Within r²SCAN+rVV10 with HSE06 band edges, Cs₂TeBr₆(100) grown on ZnO(112̄0) is found to have a valence band lineup (Cs₂TeBr₆ measured from ZnO) of 0.445 eV and a conduction band lineup (Cs₂TeBr₆ measured from ZnO) of 0.361 eV.

ThO₂(110) grown on ZrGeTe₄(010) was studied in r²SCAN+rVV10 with HSE06 band edges, where its valence band lineup (ThO₂ measured from ZrGeTe₄) equals -1.46 eV and its conduction band lineup (ThO₂ measured from ZrGeTe₄) equals 3.93 eV.

hexagonal Si₃N₄(112̄0) grown on SrTiO₃(100), coincidence cell 2 was studied in r²SCAN+rVV10 with HSE06 band edges, where its valence band lineup (Si₃N₄ measured from SrTiO₃) equals -1.68 eV and its conduction band lineup (Si₃N₄ measured from SrTiO₃) equals 0.771 eV.

Within r²SCAN+rVV10 with HSE06 band edges, HfS₃(001) grown on HfSe₂(0001) is found to have a valence band lineup (HfS₃ measured from HfSe₂) of -0.806 eV and a conduction band lineup (HfS₃ measured from HfSe₂) of 0.133 eV.